formula  symmetry  case  functional  remark  total magnetic moment per cell [Bohr magnetons]  highest spin moment of any atom [Bohr magnetons]
MoSe3TeW  P3m1  Nb_W center, 1-in-4 replacement  PBE0  doubtful  0.500  0.102
smithsonite (CO3Zn)  R-3c  Na_Zn center, 1-in-8 replacement  PBE+D3  doubtful: the moment doesn't fit the electron count, so bands are partly filled on this k-mesh  0.721  0.038
spinel MgIn2O4  Fd-3m  neutral H interstitial, 28-atom cell  PBE+D3(BJ)  doubtful  0.020  0.003
In2GaAlO6  R3  neutral In vacancy (site 1 of 2), 40-atom cell  PBE  -  2.999  0.413
ordered MoSe0.5Te1.5  P3m1  neutral Vac_Te center (site 3 of 3), 24-atom supercell  r2SCAN  doubtful  0.125  0.048
HfTiO4  I-4m2  Nb substituting for Ti, under -1.6% of biaxial strain in the (001) plane, 1 in 5  PBE+U  doubtful  0.125  0.031
Ga2In2SSe3  P3m1  As_Se center (site 2 of 3), x_As = 8.33%  vdW-DF-cx  doubtful  0.359  0.058
InSb-I  -  Fe_In center, 1-in-16 replacement  r2SCAN  -  5  3.514
Li5O5Ta  C2/m  neutral Ta_i center, 33-atom supercell  WC  doubtful  0.416  0.165
Br2CdI2Mg  Pmm2  Te_Br center (next to 2 Cd), x_Te = 12.5%  PBE+D3(BJ)  -  1.003  0.423
As2Mg2Sr  P-3m1  neutral Vac_As center, -3% biaxial epitaxial strain on (0001) (ordered-phase indexing), 30-atom simulation cell  PBE  doubtful  0.333  0.009
BaSr3F8  R-3m  Na substituting for Sr (site 2 of 2), 1 in 9  PBEsol  -  1  0.107